Within transition-state theory on optB88-vdW//r2SCAN+rVV10 (no better than guessing on published processes), the initial uptake of MoCl5 after the inhibitor pyridine (100 Pa; a layer with a one-molecule gap in each cell wherever it stays) on Mo(110) (bare) against a-Si₃N₄ terminated by NH₂ at 4.3 per nm² and NH at 4.3 per nm² (precursor supplied at 10 Pa) (remark: r2SCAN+rVV10 missed its lab check on sticking probabilities; first steps on ideal surfaces, not a film's selectivity; one patch of a glass that a learned potential made; the slab has a lower form; this approach missed its lab check on selectivity; uptake on Mo(110) may be too high; uptake on Si3N4 may be too high) is found to have a log10 of the uptake rate on Mo(110) over that on Si3N4 (250 °C) of 0.0 and a log10 of the uptake rate on Mo(110) over that on Si3N4 (400 °C) of 0.0.